Simulation summary

GGA-PBEsol predicts that MnAg2AuS4 in I-42m, no. 121 (remark: doubtful: the cell and its end members may not have kept one structure) has an energy relative to the composition-weighted average of MnAg3S4 and MnAu3S4 in their I-42m forms of -1.662 meV per atom.